BeIn2Se4 [I-4] by HSE06 → calculated smallest direct gap 2.20 eV, calculated energy gap including spin-orbit interaction 2.06 eV, calculated direct band gap with SOC 2.06 eV